DFT results

[r²SCAN] C2Nb2Ta [C2/c, No. 15]: K0 = 243 GPa